Computed values

crystal  case  method  remark  net s spin on the atom (in its PAW sphere) [electrons]  net p spin on the atom (in its PAW sphere) [electrons]  net d spin on the atom (in its PAW sphere) [electrons]
amorphous InGaZnO4 of low density (5.53 g/cm³)  In atom (neighbours O at 2.10, 2.11, 2.11, 2.19 and 2.21 Å; nearest metal Ga at 3.12 Å; 5.01 Å from the defect) at an O vacancy (charge +1; the missing O was bonded to 3 In and 1 Ga; nearest metals In at 1.7 Å, Ga at 2.0 Å, In at 2.5 Å, In at 2.5 Å and Zn at 3.3 Å)  LAK on r²SCAN geometries  a learned potential made the glass; this form is never the stable one in HSE06  0.005  0.002  0.001